DFT results

Q: What does DD-PBE0 on HSE06 geometries give for the (Ga_Si + Al_Si) complex in c-silicon (charge -1, spin 1/2, about C3v symmetry, nucleus: Ga with 3 Si at 2.37 Å and 1 Al at 2.60 Å, part of the defect and with the most spin)?
A: The integrated spin magnetization in the atom's Voronoi volume is 0.251 electrons.